{"compound": "Ga2AlNAs2", "space_group": "I-4m2, no. 119", "method": "PBE", "volume [Å³/atom]": 19.1}
{"compound": "TiSiO4(100) surface", "space_group": "Cmmm, no. 65", "system": "film thickness 12.5 Å", "method": "rigid-ion Morse (force field)", "surface energy [J/m2]": 1.93}